Calculated properties

Calculations on an isolated sheet of iron sulfide FeS with LDA yield a lattice parameter a of 3.519 Å and a thickness between the outermost atoms of 2.411 Å. With GGA-PBE, we obtain for Li₂ZnOSe in #123 a lattice parameter a of 3.977 Å and a lattice constant c of 4.067 Å. With r²SCAN, we obtain for H₄NF in #186 a lattice parameter a of 4.431 Å, a lattice constant c of 7.156 Å, a crystal density of 1.011 g/cm3, an average nearest-neighbor distance of 1.144 Å and a minimum distance between any two atoms of 1.041 Å. Experimentally, it has a = 4.441, c = 7.173 Å (wurtzite (B4)) and a density of 1.015 g/cm³ (hexagonal). With GGA-PBE, we obtain for P on the S site in tantalum gold sulfide Ta₅AuS in #216 (1/4 substitution) a lattice parameter a of 12.62 Å, an average distance from the dopant site to its 6 nearest neighbors of 2.490 Å and a relative variation of the volume per atom of 0.235 %. Calculations on the silver indium telluride AgInTe₂ in #160 with GGA-PBE yield a lattice parameter a of 4.662 Å and a lattice constant c of 22.45 Å. Calculations on Si₃CSn₂ in #156 with r²SCAN yield a lattice parameter a of 3.877 Å and a lattice constant c of 9.647 Å. Calculations on Pb on the Bi site (site 2 of 2) in tin bismuth telluride SnBi₄Te₇ in #164 (dopant: Pb, 8.33%) with rev-vdW-DF2 yield a lattice parameter a of 4.427 Å, a lattice constant c of 24.08 Å, an average distance from the dopant site to its 6 nearest neighbors of 3.229 Å and a relative variation of the volume per atom of -0.716 %. With GGA-PBEsol, we obtain for Hf₃Sb₂S₃ in #189 a lattice parameter a of 7.211 Å, a lattice constant c of 3.937 Å, a crystal density of 8.198 g/cm3, an average nearest-neighbor distance of 2.594 Å and a minimum distance between any two atoms of 2.467 Å.